Calculations on silver(I) arsenate (Ag3AsO4) (P-43n) with DFT-PBE yield a DOS within ~0.4 eV of E_F of 0.090 states/eV per atom.